First-principles data

crystal & theory & remark & result \\
\hline
La2BiO2 (103) (I4/mmm)/Rb2S (111) (Fm-3m) interface & r²SCAN+rVV10 with HSE06 band edges & this method failed a lab check: a barrier's change between two metals on one substrate & Schottky barrier to the conduction band 0.477 eV; Schottky barrier to the valence band 2.48 eV \\
Co2MnSi (111) (Fm-3m) on top of CsN3 (100) (I4/mcm) & r²SCAN+rVV10 & - & shortest nearest-neighbour distance across the interface 1.90 Å \\